Crystal; Space group; Functional; Remark; Directional harmonic mean hole mass ⟨1/mh*⟩⁻¹ [mₑ]
YZnAsO; R-3m; r2SCAN; -; 0.311
ZnScTlSSe3; P1; r2SCAN; -; 0.701
Au2HgCl2Br2; C2; PBEsol; -; 1.607
BaCaAsBr; R-3m; LDA; -; 3.579
ZnSiO3; R3c; WC; -; 1.999
CsZnAgSe2; Cmme; r2SCAN; doubtful; 0.932
NaKTe; P-62m; r2SCAN; -; 0.952
CsKBr2; R-3m; TASK; -; 2.149
In2Al3P3Sb2; R3m; r2SCAN; doubtful: the gap is so narrow that the bands may be inverted; 0.205
Mg3Hg4S5Se2; R3m; r2SCAN; -; 0.266
TiSi3C4; P3m1; LDA; -; 0.737
C2Br4S2; P2_1/c; r2SCAN+D3(BJ); doubtful; 3.213